First-principles data

We ran r2SCAN on RhScSi (Pnma) and found that its shear modulus of elasticity is 82 GPa and its Young's modulus of elasticity is 210 GPa.
We ran r2SCAN on Al₂₀ScV₂ (Fd3̄m) and found that its shear modulus of elasticity is 62 GPa and its Young's modulus of elasticity is 154 GPa.
When Fe3Pt4Ga (Pmmm) is calculated with r2SCAN, the shear modulus of elasticity is 74 GPa and the Young's modulus of elasticity is 199 GPa.
When C₁₆Ta₈Ti₇V (P1̄) is calculated with r2SCAN, the shear modulus of elasticity is 222 GPa and the Young's modulus of elasticity is 533 GPa.
We ran r2SCAN+rVV10 on Pt2InTe3 (P-3m1) and found that its shear modulus of elasticity is 29 GPa and its Young's modulus of elasticity is 74 GPa.
When MgGeAs2 (I-42d) is calculated with r2SCAN+rVV10, the shear modulus of elasticity is 29 GPa and the Young's modulus of elasticity is 75 GPa.
We ran PBEsol on C₄Zr₅ (I4/m) and found that its shear modulus of elasticity is 140 GPa and its Young's modulus of elasticity is 338 GPa.
We ran r2SCAN on S₃Sc₄ (Cmmm) and found that its shear modulus of elasticity is 54 GPa and its Young's modulus of elasticity is 136 GPa.
When Ge₃PtSr (I4mm) is calculated with r2SCAN, the shear modulus of elasticity is 39 GPa and the Young's modulus of elasticity is 102 GPa.
When Cu₃La₄Pd (Pm) is calculated with r2SCAN, the shear modulus of elasticity is 12 GPa and the Young's modulus of elasticity is 34 GPa.
We ran r2SCAN on Ba₂P₂S₆ (P2₁/c) and found that its shear modulus of elasticity is 13 GPa and its Young's modulus of elasticity is 34 GPa.
When Sc5Pt6Cd (Immm) is calculated with r2SCAN, the shear modulus of elasticity is 36 GPa and the Young's modulus of elasticity is 100 GPa.